trigonal InO3Sn (P-31m), (0001) in-plane biaxial strain of -2.4%, no out-of-plane cell relaxation
functional: PET-OMat-S (machine-learned potential)
E_strain: 13.51 meV/atom
avg. in-plane stress (+ = tension): -5.359 GPa

monoclinic AgAuGa4Pt2 (Pm), (010) in-plane biaxial strain of +2%, no out-of-plane cell relaxation
functional: HSE06 hybrid DFT
remark: doubtful
E_strain: 10.51 meV/atom

SiGe3N4O2 (P1), +4.5% biaxial strain in the (001) plane
functional: HSE06 hybrid DFT
remark: doubtful: two programs disagree under PBEsol
E_strain: 41.20 meV/atom

rutile O2Sn, (100) in-plane biaxial strain of -2.25%, no out-of-plane cell relaxation
functional: rigid-ion Morse (force field)
E_strain: 19.61 meV/atom
avg. in-plane stress (+ = tension): -12.27 GPa

trigonal Cl6CsInPb (P312), (0001) in-plane biaxial strain of +1.5%, no out-of-plane cell relaxation
functional: DFT (PBEsol)
E_strain: 1.842 meV/atom
avg. in-plane stress (+ = tension): 0.588 GPa

monoclinic C18H14N2S4 (P2_1/c), (100) in-plane biaxial strain of +1%
functional: r²SCAN+D4
E_strain: 0.145 meV/atom
avg. in-plane stress (+ = tension): 0.198 GPa

6H-ZnS (P63mc), -1% biaxial strain in the (10-10) plane
functional: PET-OMat-S (machine-learned potential)
E_strain: 1.666 meV/atom
avg. in-plane stress (+ = tension): -1.331 GPa

orthorhombic Co2PuSi2 (Fmmm), [100] axis strained uniaxially by +2.25%
functional: MACE-MPA-0 (machine-learned potential)
E_strain: 3.565 meV/atom
stress along the uniaxial loading direction (positive for tension): 3.299 GPa

hexagonal Ge2Ni3Ti (P6_3/mmc), uniaxially strained by -2.4% along [0001], zero transverse strain
functional: SevenNet-0 (machine-learned potential)
E_strain: 4.901 meV/atom
stress along the uniaxial loading direction (positive for tension): -5.300 GPa

Sn3Si2 (R3m), +1.6% uniaxial strain along [11-20], other dimensions held
functional: DFT (PBEsol)
E_strain: 2.267 meV/atom
stress along the uniaxial loading direction (positive for tension): 1.587 GPa

tetragonal Br2K4O (I4/mmm), [110] axis strained uniaxially by +3%
functional: vdW-DF-cx
E_strain: 2.069 meV/atom
stress along the uniaxial loading direction (positive for tension): 0.697 GPa

Y2Ga2Se (R-3m), +3% biaxial strain in the (0001) plane, other dimensions held
functional: PET-MAD-S 1.6 (machine-learned potential)
E_strain: 22.07 meV/atom
avg. in-plane stress (+ = tension): 4.894 GPa

trigonal Pt3SSe5 (P31m), [11-20] axis strained uniaxially by +1%
functional: CHGNet 0.3.0+D3(BJ) (machine-learned potential)
remark: doubtful: it relaxed to a cell whose proportions differ from the given one's by over 8%
E_strain: 0.279 meV/atom
stress along the uniaxial loading direction (positive for tension): 0.556 GPa

CuInSn2O6 (R3), -4.5% uniaxial strain along [0001]
functional: PET-OMat-S (machine-learned potential)
E_strain: 8.604 meV/atom
stress along the uniaxial loading direction (positive for tension): -4.587 GPa

N2O (Pnma), +1.12% shear strain between [001] and [100]
functional: DFT-LDA
E_strain: -8.565 meV/atom
shear stress τ: 0.077 GPa

orthorhombic PbSSe3Zn3 (Pmm2), [010] axis strained uniaxially by +0.5%
functional: DFT (PBEsol)
E_strain: 0.020 meV/atom
stress along the uniaxial loading direction (positive for tension): 0.102 GPa

trigonal Br3FH2Sc2 (P3m1), sheared by +2.25% between the [11-20] and [0001] axes
functional: rev-vdW-DF2
E_strain: 0.185 meV/atom
shear stress τ: 0.154 GPa

orthorhombic ordered Si2.5Ge0.5C2 (Imm2), uniaxially strained by +2% along [100], zero transverse strain
functional: PET-MAD-S 1.6 (machine-learned potential)
E_strain: 4.761 meV/atom
stress along the uniaxial loading direction (positive for tension): 6.297 GPa

O7Y2Zr2 pyrochlore, [001] axis strained uniaxially by +2.4%
functional: r2SCAN meta-GGA
E_strain: 6.011 meV/atom
stress along the uniaxial loading direction (positive for tension): 6.353 GPa

CuMoO4-III (P-1), (001) in-plane biaxial strain of +2%, no out-of-plane cell relaxation
functional: DFT (PBEsol)
remark: doubtful
E_strain: 6.621 meV/atom
avg. in-plane stress (+ = tension): 5.800 GPa

cubic ordered Mg1.75Cd0.25Si (P-43m), sheared by +0.75% between the [110] and [001] axes
functional: DFT (PBEsol)
E_strain: 0.141 meV/atom
shear stress τ: 0.299 GPa

zinc-blende HgS, [110] axis strained uniaxially by +3.6%
functional: AM05
E_strain: 4.577 meV/atom
stress along the uniaxial loading direction (positive for tension): 1.593 GPa

tetragonal CrTa2 (I4/mmm), [110] axis strained uniaxially by -0.5%
functional: MACE-MPA-0 (machine-learned potential)
E_strain: 0.247 meV/atom
stress along the uniaxial loading direction (positive for tension): -0.983 GPa

W3MoSi8 (Cmmm), +3.6% biaxial strain in the (010) plane
functional: PET-MAD-S 1.6 (machine-learned potential)
E_strain: 45.94 meV/atom
avg. in-plane stress (+ = tension): 14.42 GPa